First-principles data

At the r2SCAN meta-GGA level, In2AlGaSe6 in P1, triclinic (pressure: 4 GPa) shows a volume of 25 Å³ per atom.
According to r2SCAN meta-GGA, TaMn2S6 in C2/m has a magnetic moment of 0.6 μB per atom.
According to rev-vdW-DF2, hcp elemental ruthenium in P63/mmc, hexagonal (ε_[1-100] = +2%, uniaxial) has a density of states within about 0.2 eV of the Fermi level of 0.830 states/eV per atom, a mean Fermi velocity of 6.364 10⁵ m/s, an energy relative to the unstrained cell of 8.311 meV/atom and a uniaxial stress, positive in tension of 9.395 GPa.
At the HSE06 hybrid DFT level, Y3CuZn2 in P4/mmm, tetragonal shows a lowest optical phonon at the zone centre (negative if imaginary) of 75.02 cm⁻¹.